First-principles data

Task: estimate the r²SCAN+rVV10 result for BBi (P-1).
Answer: volume 21 Å3/atom

Q: What does DFT (r2SCAN) give for titanium iron cobalt silicide (Ti2FeCoSi) (No. 1)?
A: The magnetic moment is 0.3 Bohr magnetons per atom.